First-principles data

rhombohedral Ba2NiIr (R3m) by r2SCAN+rVV10 => electron population outside the atomic regions per formula unit 0.03
tetragonal Sc4In (I4/m) by DFT-r2SCAN => electron population outside the atomic regions per formula unit 0.34